Calculated properties

## Ca8As5Br [I-4], (1 2 1) face
r2SCAN meta-GGA results
remark: may be polar
surface energy γ: 0.8 J m-2

## orthorhombic yttrium(III) fluoride [Pnma], (1 1 1) face
r2SCAN meta-GGA results
surface energy γ: 0.8 J m-2

## LaSnBi [P4/nmm], (1 1 2) face
r²SCAN+rVV10 results
surface energy γ: 0.7 J m-2

## α-Ga2O3 [R-3c], (01-15) surface
r2SCAN meta-GGA results
surface energy γ: 1.6 J m-2

## MgCdZn2Te4 [I-42m], (103) surface
r²SCAN+rVV10 results
surface energy γ: 0.5 J m-2

## KTlSiSe3 [C2/m], (2 0 -1) face
r2SCAN meta-GGA results
surface energy γ: 0.2 J m-2

## RbSc2F7 [Cmmm], (1 1 0) face
r2SCAN meta-GGA results
remark: perhaps lowered by a distortion
surface energy γ: 1.2 J m-2

## yttrium disulfide [C2/m], (2 0 1) face
r2SCAN meta-GGA results
surface energy γ: 0.5 J m-2

## Mg3Te2S [P3m1], (10-10) face
r²SCAN+rVV10 results
surface energy γ: 0.6 J m-2

## CaNi4O8 [R-3m], (01-15) surface
r2SCAN meta-GGA results
remark: may be polar
surface energy γ: 0.9 J m-2

## Mo4N3 [Imm2], (011) surface
r2SCAN meta-GGA results
surface energy γ: 2.3 J m-2

## Sr2Al3Si [Pmm2], (0 1 1) face
r2SCAN meta-GGA results
remark: perhaps lowered by a distortion
surface energy γ: 1.0 J m-2

## Bi12SnO20 [I23], (1 1 0) face
r2SCAN meta-GGA results
remark: may be polar
surface energy γ: 0.7 J m-2

## ZnNi9O10 [P-1], (2-21) surface
r²SCAN+U results
surface energy γ: 1.1 J m-2

## Rh4InAs3 [Pm], (1 0 -1) face
r2SCAN meta-GGA results
surface energy γ: 1.3 J m-2

## ZnTa2N4 [Fd-3m], (3 1 1) face
r2SCAN meta-GGA results
surface energy γ: 1.7 J m-2